Ta substituting for Co at the Σ11 (113)[1-10] symmetric tilt grain boundary in fluorite CoSi2, one solute atom per 0.94 nm² / r²SCAN (remark: not checked against measurements) / segregation energy from its most stable form, off the lattice sites beside an empty Co site, in bulk CoSi2 (negative if bound) (most stable site) -1.59 eV